{"compound": "In₂ZnF₄", "space_group": "P2₁/m", "method": "r2SCAN+rVV10", "field gradient Vzz (Zn) [×10²¹ V/m²]": 5.60, "field gradient's asymmetry (Zn)": 0.86, "quadrupole coupling size (Zn) [MHz]": 16.5, "highest NQR line (Zn) [MHz]": 4.47}
{"compound": "ZrRhIn", "space_group": "Pnma", "method": "DFT-r2SCAN", "mean Bader basin volume (Zr) [Å³]": 15.2, "mean Bader basin volume (Rh) [Å³]": 23.1, "mean Bader basin volume (In) [Å³]": 19.7}
{"compound": "CrBa₂Se₄", "space_group": "Pnma", "method": "r2SCAN+rVV10", "net moment [μB/atom]": 0.29}
{"compound": "CoSrKCl₅", "space_group": "C2/c", "method": "r2SCAN+U+rVV10", "net moment [μB/atom]": 0.38}
{"compound": "Ti₂Mg", "space_group": "Cmcm", "method": "DFT-r2SCAN", "electrons per atom (filled shells, Ti 3d)": 3.0, "band centre from the Fermi level (filled shells, Ti 3d) [eV]": -1.17}
{"compound": "Zn₂MgSe₃", "space_group": "Cc", "method": "GW (G₀W₀@r2SCAN)", "computed least direct gap [eV]": 3.26, "quasiparticle weight at valence top": 0.78, "quasiparticle weight at conduction bottom": 0.81, "computed band gap with spin-orbit coupling [eV]": 3.14, "computed least direct gap with spin-orbit coupling [eV]": 3.14}
{"compound": "MgSnO3", "space_group": "Pnma", "method": "DFT-r2SCAN", "energy above hull [meV/atom]": 74, "cohesive energy [eV/atom]": 4.94, "density [g/cm³]": 5.78, "formation energy with spin-orbit coupling [eV/atom]": -2.240}
{"compound": "Na9O2Br3", "space_group": "P-3m1", "method": "DFT-r2SCAN", "nearest neighbours (Na–O) [Å]": 2.25, "nearest neighbours (Na–Br) [Å]": 3.20}